parallel-plate capacitor of wurtzite-type Al$_{0.67}$Sc$_{0.33}$N(0001) with both Pt(111) plates grounded, 8 cation planes thick, ordered alloy with zigzag chains of the rarer cation, fcc Pt strained to fit the film, abrupt single-domain model, with 1/3 H added for each outermost cation at its top interface, polarized away from the top interface / LDA on r2SCAN+rVV10 geometries (remark: not checked against measurements; includes any change in the interface's reconstruction) / energy change from the stoichiometric interface (relative to H2 at 0 K, uncorrected) -0.71 eV per H added